DFT results

At the BEEF-vdW level, GdZn2Ge2 (I4/mmm) (on the lattice of GdCu2Ge2) shows a calculated energy gap of 0.00 eV.
At the HSE06+D3 level, C6I6 (P21/c) shows a calculated energy gap of 2.13 eV.